Simulation summary

crystal & space group & method & result \\
\hline
Sr2Cu3AuAs4 & P-4m2 & r2SCAN meta-GGA & ρλ figure of merit along the worst transport axis 51.5 ×10⁻¹⁶ Ω m² \\
Al$_8$HfY$_3$ & P3m1 & r2SCAN meta-GGA & ρλ figure of merit along the worst transport axis 33.0 ×10⁻¹⁶ Ω m² \\
Al$_8$Y & I4/mmm & r2SCAN meta-GGA & ρλ figure of merit along the worst transport axis 11.7 ×10⁻¹⁶ Ω m² \\
Ga$_3$MgSc & Cmcm & r2SCAN meta-GGA & ρλ figure of merit along the worst transport axis 69.6 ×10⁻¹⁶ Ω m² \\
La5Au2Zn & I4/mcm & r2SCAN meta-GGA & ρλ figure of merit along the worst transport axis 28.1 ×10⁻¹⁶ Ω m²; transport spin polarisation -14 % \\
Zn$_2$Pd$_9$Ta & P4/mmm & r2SCAN meta-GGA & ρλ figure of merit along the worst transport axis 22.0 ×10⁻¹⁶ Ω m² \\
Al$_{11}$GaMg$_{17}$ & Cm & r2SCAN meta-GGA & ρλ figure of merit along the worst transport axis 20.1 ×10⁻¹⁶ Ω m² \\
Ir$_2$PrB$_2$ & Fddd & r2SCAN meta-GGA & ρλ figure of merit along the worst transport axis 22.5 ×10⁻¹⁶ Ω m² \\